First-principles data

We ran scalar-relativistic MP2 on a two-atom system of uncharged W and Pb in free space (lowest state found, referenced to the free atoms) (remark: not checked against measurements; lacks spin-orbit coupling, which matters here) and found that its interaction energy ΔE_int at 2.2 Å is -0.496 eV, its interaction energy ΔE_int at 2.4 Å is -1.236 eV and its interaction energy ΔE_int at 2.6 Å is -1.658 eV.
When a two-atom system of uncharged C and Cs in free space (lowest state found, referenced to the free atoms) is calculated with scalar-relativistic CCSD(T) (remark: not checked against measurements), the interaction energy ΔE_int at 0.45 Å is 949.5 eV, the interaction energy ΔE_int at 0.5 Å is 709.9 eV, the interaction energy ΔE_int at 0.6 Å is 410.8 eV, the interaction energy ΔE_int at 0.7 Å is 252.0 eV, the interaction energy ΔE_int at 0.8 Å is 162.7 eV and the interaction energy ΔE_int at 0.9 Å is 107.8 eV.
We ran scalar-relativistic r2SCAN on a two-atom system of uncharged B and Ti in free space (lowest state found, referenced to the free atoms) (remark: not checked against measurements; r2SCAN's free Ti atom has a configuration that isn't the lowest in CCSD(T)) and found that its interaction energy ΔE_int at 0.6 Å is 172.4 eV, its interaction energy ΔE_int at 0.7 Å is 99.33 eV, its interaction energy ΔE_int at 0.8 Å is 56.29 eV, its interaction energy ΔE_int at 0.9 Å is 32.01 eV, its interaction energy ΔE_int at 1 Å is 18.26 eV and its interaction energy ΔE_int at 1.1 Å is 10.19 eV.
We ran scalar-relativistic MP2 on a two-atom system of uncharged Fe and Sb in free space (lowest state found, referenced to the free atoms) (remark: not checked against measurements; less sure, as one determinant describes the pair poorly) and found that its interaction energy ΔE_int at 1.2 Å is 64.03 eV and its interaction energy ΔE_int at 1.4 Å is 27.25 eV.
We ran scalar-relativistic r2SCAN on an isolated pair of neutral Ni and Hf atoms (lowest electronic state found, relative to the separate atoms) (remark: not checked against measurements) and found that its interaction energy ΔE_int at 0.3 Å is 10958.2 eV, its interaction energy ΔE_int at 0.35 Å is 7227.6 eV, its interaction energy ΔE_int at 0.4 Å is 4859.4 eV, its interaction energy ΔE_int at 0.45 Å is 3372.6 eV, its interaction energy ΔE_int at 0.5 Å is 2407.5 eV and its interaction energy ΔE_int at 0.6 Å is 1287.1 eV.
We ran scalar-relativistic CCSD(T) on a two-atom system of uncharged Y and Pd in free space (lowest state found, referenced to the free atoms) (remark: not checked against measurements) and found that its interaction energy ΔE_int at 0.3 Å is 10674.5 eV, its interaction energy ΔE_int at 0.45 Å is 3612.0 eV, its interaction energy ΔE_int at 0.5 Å is 2611.5 eV, its interaction energy ΔE_int at 0.6 Å is 1480.5 eV, its interaction energy ΔE_int at 0.7 Å is 887.9 eV and its interaction energy ΔE_int at 0.8 Å is 532.9 eV.
When a two-atom system of uncharged Ni and Lu in free space (lowest state found, referenced to the free atoms) is calculated with scalar-relativistic Hartree-Fock (remark: not checked against measurements), the interaction energy ΔE_int at 1.3 Å is 31.88 eV, the interaction energy ΔE_int at 1.4 Å is 20.78 eV, the interaction energy ΔE_int at 1.5 Å is 14.12 eV, the interaction energy ΔE_int at 1.6 Å is 10.07 eV, the interaction energy ΔE_int at 1.8 Å is 5.880 eV and the interaction energy ΔE_int at 2 Å is 3.310 eV.
When an isolated pair of neutral Ti and Au atoms (lowest electronic state found, relative to the separate atoms) is calculated with scalar-relativistic LDA (remark: not checked against measurements), the interaction energy ΔE_int at 1.3 Å is 36.18 eV, the interaction energy ΔE_int at 1.4 Å is 21.87 eV, the interaction energy ΔE_int at 1.5 Å is 12.66 eV, the interaction energy ΔE_int at 1.6 Å is 6.664 eV, the interaction energy ΔE_int at 1.8 Å is 0.274 eV and the interaction energy ΔE_int at 2 Å is -2.442 eV.
We ran scalar-relativistic r2SCAN on an isolated pair of neutral O and Sb atoms (lowest electronic state found, relative to the separate atoms) (remark: not checked against measurements) and found that its interaction energy ΔE_int at 0.5 Å is 834.3 eV, its interaction energy ΔE_int at 0.6 Å is 468.8 eV, its interaction energy ΔE_int at 0.7 Å is 276.8 eV, its interaction energy ΔE_int at 0.8 Å is 170.9 eV, its interaction energy ΔE_int at 0.9 Å is 108.3 eV and its interaction energy ΔE_int at 1 Å is 67.83 eV.
We ran scalar-relativistic r2SCAN on a two-atom system of uncharged Mg and Hg in free space (lowest state found, referenced to the free atoms) (remark: not checked against measurements) and found that its interaction energy ΔE_int at 2 Å is 2.807 eV, its interaction energy ΔE_int at 2.2 Å is 1.306 eV, its interaction energy ΔE_int at 2.4 Å is 0.551 eV, its interaction energy ΔE_int at 2.6 Å is 0.179 eV, its interaction energy ΔE_int at 2.8 Å is 0.004 eV and its interaction energy ΔE_int at 3 Å is -0.070 eV.
When a two-atom system of uncharged Cl and Pd in free space (lowest state found, referenced to the free atoms) is calculated with scalar-relativistic LDA (remark: not checked against measurements), the interaction energy ΔE_int at 0.6 Å is 807.9 eV, the interaction energy ΔE_int at 0.7 Å is 487.4 eV, the interaction energy ΔE_int at 0.8 Å is 288.6 eV, the interaction energy ΔE_int at 0.9 Å is 170.7 eV, the interaction energy ΔE_int at 1 Å is 103.0 eV and the interaction energy ΔE_int at 1.1 Å is 63.14 eV.
We ran scalar-relativistic MP2 on a two-atom system of uncharged P and Xe in free space (lowest state found, referenced to the free atoms) (remark: not checked against measurements) and found that its interaction energy ΔE_int at 0.45 Å is 1985.0 eV, its interaction energy ΔE_int at 0.5 Å is 1490.9 eV, its interaction energy ΔE_int at 0.6 Å is 894.2 eV, its interaction energy ΔE_int at 0.7 Å is 544.3 eV, its interaction energy ΔE_int at 0.8 Å is 343.8 eV and its interaction energy ΔE_int at 0.9 Å is 228.7 eV.